Crystal	Symmetry	Case	Method	Remark	Zero-phonon energy for electron capture at a centre of charge 0 [eV]	Franck–Condon shift for electron capture at charge 0 [eV]	Mean energy of the phonons coupled to electron capture by a center of charge 0 [meV]	Lower limit of the Huang-Rhys parameter for electron capture at q = 0	Classical ΔE_b for nonradiative electron capture at charge 0 [eV]	Emission peak energy for radiative electron capture in charge state 0 [eV]
Al2Si2O7	C2/c	N substituting for O (N_O), crystallographic site 8f, atomic coordinates (0.22, 0.27, 0.37)	r2SCAN with HSE06 band edges	further charges may be stable	4.21	1.38	90	15.3	1.45	2.83